r²SCAN+rVV10 predicts that a ferroelectric Pca2_1 Hf₀.₅Zr₀.₅O₂(001) film sandwiched between Ti-terminated TiN(111) electrodes under short-circuit conditions (8 cation planes thick, ordered alloy, rock-salt TiN strained to fit the film, abrupt single-domain model, polarization counted from cubic fluorite, with 1/2 O added and 1/2 H added for each outermost cation at its top interface, polarized away from the top interface, at the interface that the polarization points away from) (remark: not checked against measurements; the film became distorted at an interface) has an areal number density of film Hf to electrode Ti contacts of 11.4 per nm², a shortest contact distance between film Hf and electrode Ti atoms of 3.07 Å, a mean contact distance between the film's hafnium and the electrode's titanium atoms of 3.47 Å, an areal number density of film Zr to electrode Ti contacts of 11.4 per nm², a shortest contact distance between film Zr and electrode Ti atoms of 3.07 Å and a mean contact distance between the film's zirconium and the electrode's titanium atoms of 3.41 Å.